compound  symmetry  system  method  remark  result
Y2Zr2N3  C2/m  neutral N vacancy, N-rich  r2SCAN  -  ΔEf 4.11 eV
tetragonal Hg3Te4Zn(001) surface  I-42m  -  HSE06, as a correction to r²SCAN+rVV10  -  HSE06 depth of the valence band maximum below the vacuum level 5.10 eV; electron affinity χ of the lowest-energy surface calculated with HSE06 4.51 eV
orthorhombic AgCu7  Pmmm  -  RPBE  +0.26 eV on another face  *OH adsorption energy ΔE from RPBE -0.05 eV
triclinic Pd13S2  P-1  -  r²SCAN+rVV10  -  elongation of the Wulff shape 1.05; equilibrium crystal shape (ECS) flatness 1.073; Wulff area fraction of the main facet family 16 %; average surface energy of the equilibrium crystal shape 1.50 J/m2; formation energy ΔEf for a 5 nm crystallite 0.078 eV atom⁻¹; sphericity of the equilibrium crystal shape 0.95
Nd3AgSiS7  P63  -  r²SCAN+rVV10  -  enthalpy of formation -1.78 eV atom⁻¹
monoclinic CaS4Sn3  Cm  -  r²SCAN+rVV10  -  donor level depth EC − ED (hydrogenic model) 2.4 meV; effective Bohr radius of a hydrogenic donor 72.4 angstrom; static permittivity εs in the screened Coulomb potential of a point charge 41.5
mcconnellite (cuprous chromite)  -  (01-12) slab  r²SCAN+U  -  γ_surf 1.17 J/m2
tetragonal BrCu2Se  I-42d  -  HSE06+D3  -  crystallographic density Dx 5.62 g cm⁻³; signed distance to the hull of all other phases (positive above) 111 meV atom⁻¹